First-principles data

Crystal  Symmetry  Case  Theory  Mean radial displacement of the defect's first coordination shell (positive outward) [Å]  Largest host-atom relaxation distance [Å]
KNaSn2Cl6  R3  neutral K vacancy, 40-atom simulation cell  GGA-PBEsol  0.202  0.511